HSE06@PBE run on monoclinic BiSbSeTe2 [#12], ultrathin sheet, 2-layer-thick film finished: conduction band minimum below the vacuum level = 4.31 eV
DFT-r2SCAN run on ordered Sc0.5In0.5N, (110)-oriented film, approximately 9 Å thick, {100} in cubic notation finished: conduction band minimum below the vacuum level = 3.43 eV